First-principles data

## hydroxylated monoclinic HfO2(-111), with 2.3 terminal OH, 2.3 bridging OH and 2.3 H2O per nm², surface Hf atom (bonded to 6 O, and to N of the adsorbate; 1.9 Å below the adsorbate-free surface's top heavy atom) beside reacted Hf(NEtMe)4 (turned into C12H33HfN4 (with H from the slab, on Hf and O)), coverage 0.76 per nm²
PBEsol ΔSCF on r²SCAN+rVV10 geometries results
remark: its lab check passed, but had no case like this; other products may be lower; less sure for a transition metal in a compound
XPS chemical shift of Hf 4f7/2 from the substrate component: 0.05 eV